First-principles data

Crystal, Space group, Functional, Magnetization [T], P(E_F) [%]
Fe2PbCsCl8, P-1, r2SCAN+U+rVV10, 0.28, -100